compound; symmetry; system; measured; theory; result
Sr₃Zn₆Al₃PbGe₂; Fmm2; -; -; r2SCAN; "theoretical density 5.633 g/cc; ⟨dNN⟩ 2.730 Å; lattice parameter along the a axis 6.237 Å; cell length b 18.73 Å; cell parameter along the c axis 10.99 Å; Al-site bond length averaged over the 5 nearest neighbours 2.599 Å"
Be₅Fe; F4̄3m; spins alternating (111) planes; Be5Fe (phase not stated): density = 3.289 g/cm³ (X-ray density); PBEsol; "theoretical density 3.454 g/cc; ⟨dNN⟩ 2.149 Å"
TiNb2NiSi4; Pm; -; -; PBEsol; "theoretical density 5.844 g/cc; ⟨dNN⟩ 2.405 Å; lattice parameter along the a axis 4.917 Å; cell length b 3.706 Å; cell parameter along the c axis 6.406 Å; conventional unit cell angle β 99.91 deg"
Sr₃SiH₂; Cmcm; -; -; HSE06; "theoretical density 3.203 g/cc; ⟨dNN⟩ 2.570 Å; lattice parameter along the a axis 9.390 Å; cell length b 12.47 Å; cell parameter along the c axis 5.189 Å; Si-site bond length averaged over the 8 nearest neighbours 3.419 Å"